Calculated properties

Within WC, Hf3 N4 Sc1 [#221] (remark: doubtful: it includes the strain energy of another functional's geometry) is found to have an enthalpy of mixing ΔH_mix from the Fm-3m end members HfN and ScN of -54.75 meV/atom.